Within TASK, gallium interstitial close to the amorphous Al₂O₃/amorphous InGa₃Zn₂O₈ interface (1.3 Å into the amorphous InGa3Zn2O8 from interface 1, bonded to 4 O at charge +3, bonded to 1 Ga + 3 O at charge +1) (remark: one site in one model; one charge is only metastable; includes a wider rearrangement of the stack; the defect moves or rebonds away from this site; not converged with the cell's size; an unsure charge correction; the same calculation in HSE06 missed its lab check) is found to have a (+3/+2) charge transition level above the VBM of amorphous InGa₃Zn₂O₈ of 3.69 eV.